Simulation summary

At the DFT-r2SCAN level, Zn$_{2}$HfSnO$_{6}$ in R3 shows a conduction-band effective mass of 0.30 m_0. At the DFT-PBE level, BaHfH$_{6}$ in R$\bar{3}$m (pressure: 3 GPa) shows an atomic volume of 8.9 Å3/atom. According to rev-vdW-DF2, SnOS in P3m1 (in the PtOS lattice) (remark: doubtful) has an electronic DOS in a window of about ±0.2 eV centered on the Fermi energy of 0.016 states/eV per atom. At the PBE+D3(BJ) level, MoReS$_{3}$Te in P3m1 shows an electronic DOS in a window of about ±0.2 eV centered on the Fermi energy of 0.496 states/eV per atom. According to DFT-PBEsol, Pb2ZrTiO6 in I4mm (+2% biaxial strain in the (001) plane, other dimensions held) (remark: doubtful) has a conduction-band effective mass of 0.90 m_0. According to rev-vdW-DF2, disodium molybdate (Na$_{2}$MoO$_{4}$) in Fd$\bar{3}$m (uniaxial strain ∥ [001]: -1%) has a directionally averaged hole effective mass (harmonic mean) of 6.806 m_0. At the DFT-r2SCAN level, ZrSeTe in R3m (remark: doubtful: it includes the strain energy of another functional's geometry) shows a ΔH$_{f}$ of -1.17 eV/atom. According to HSE06@PBE, Cd$_{4}$ZnHgTe$_{6}$ in Pm (uniaxial strain ∥ [010]: +0.75%) has a calculated minimum direct band gap of 1.111 eV.